DyNiC2 in Amm2 by r²SCAN → energy width ΔE of the hyperbolic window 0.64 eV, average interband ε₂ between 800 and 2500 nm 6.2
Y4Ag2AuGa in R-3m by r²SCAN → Y 4d PDOS at EF (states/eV/Y atom) 0.82, Ag 4d PDOS at EF (states/eV/Ag atom) 0.073, Au 5d PDOS at EF (states/eV/Au atom) 0.058, Ga 4s PDOS at EF (states/eV/Ga atom) 0.022, Ga 4p PDOS at EF (states/eV/Ga atom) 0.52
ZrCuAgZn in F-43m by r²SCAN → cell volume per atom 16.2 Å³/atom
K2MnV4O12 in P2_1/c by r2SCAN+U → principal EFG component Vzz at the K site 0.75 ×10²¹ V/m², ηQ(K) 0.52, modulus of the potassium nuclear quadrupole coupling e²Qq/h 1.09 MHz, highest K NQR frequency 0.571 MHz, principal EFG component Vzz at the Mn site -0.69 ×10²¹ V/m², ηQ(Mn) 0.94
LaNi3Ir2 in P6/mmm by r²SCAN → D(EF) with spin-orbit interaction 0.75 per eV per atom, atomization energy per atom with SOC 5.46 eV atom⁻¹
IrPSe in Pbca by r²SCAN → computed minimum vertical band gap in the presence of SOC 1.74 eV
Lu3AgO6 in P-1 by r²SCAN → ΔHf -2.93 eV atom⁻¹
HfTiN2Br2 in Pmm2 by r2SCAN+rVV10 shifted to the HSE06 gap → n∞ 2.46, high-frequency relative permittivity 6.06, real part of the complex refractive index at 589 nm 2.81, double refraction at long wavelengths 0.405, birefringence at 589 nm 0.949, threshold energy for direct absorption of 1 per micrometer 2.06 eV
Sc4GeN3 in P6_3/mmc by r²SCAN → C11 328 GPa, C12 83.9 GPa, C13 77.7 GPa, C33 323 GPa, C44 116 GPa
Ag2MgF5 in Pbcn by HSE → computed E_gap 0.00 eV
Tl2BaTe2 in R-3m by r2SCAN+rVV10 → computed E_gap 1.56 eV
Ca2AgNi2V3O12 in I4_1/acd by r2SCAN+U → splitting between the top valence band and the next same-spin band 0.00 eV
CaMn2AsN in Cmcm by r²SCAN → ΔHf -0.87 eV atom⁻¹
NbNiRh in Amm2 by r²SCAN → ħω_p 2.45 eV, Fermi velocity vF (rms) 2.56 ×10⁵ m/s, ρλ 23.6 ×10⁻¹⁶ Ω m², lowest plasma frequency ωp 1.85 eV, maximum Drude plasma frequency 2.95 eV, electrical resistivity times electron mean free path (ρ·λ) for transport along the best axis 17.2 ×10⁻¹⁶ Ω m²
SrFe3Si2 in P63/mmc by r²SCAN → absorption cross section per unit volume of a small sphere in water from 400 to 700 nm 22 μm²/μm³, absorption cross section per unit volume of a small sphere in water from 700 to 1350 nm 5.8 μm²/μm³
Ca5Ga2P6 in Pbam by r2SCAN shifted to the HSE06 gap → RI at 589 nm (along a) 3.31, nb(589 nm) 3.94, index of refraction along c at a wavelength of 589 nm 3.31
Ba3Al2As4 in C2/c by r2SCAN+rVV10 → average Bader volume of Ba 28.9 Å3, average Bader volume of Al 8.1 Å3, average Bader volume of As 41.2 Å3
Ag3GeO4 in P-43n by r²SCAN → dip position in the reflection spectrum 570 nm, reflectivity at the dip 12 %
Ag2Bi2S3Cl2 in P-1 by r²SCAN → Bader partial charge averaged over Ag sites 0.45 e, Bader partial charge averaged over Bi sites 1.42 e, Bader partial charge averaged over S sites -0.78 e, Bader partial charge averaged over Cl sites -0.70 e
BaSr3Ca2Mo2O12 in R3m by r²SCAN → cell volume per atom 14.3 Å³/atom
silver vanadium trioxide (AgVO3) in P2_1/m by r²SCAN → r²SCAN bandgap excluding SOC 1.32 eV
Ba4PHS2 in Imma by r2SCAN+rVV10 shifted to the HSE06 gap → RI at 589 nm (along a) 2.43, nb(589 nm) 2.52, index of refraction along c at a wavelength of 589 nm 2.74
Tl2AgBiBr6 in P2_1/c by r2SCAN+rVV10 → principal EFG component Vzz at the Tl site -3.74 ×10²¹ V/m², ηQ(Tl) 0.09, principal EFG component Vzz at the Ag site 1.63 ×10²¹ V/m², ηQ(Ag) 0.52, principal EFG component Vzz at the Bi site 1.96 ×10²¹ V/m², ηQ(Bi) 0.51
LaCuZn in P-6m2 by r²SCAN → 3d orbital population per Zn atom (occupied states) 9.9, centroid of the occupied Zn 3d PDOS (EF = 0) -7.38 eV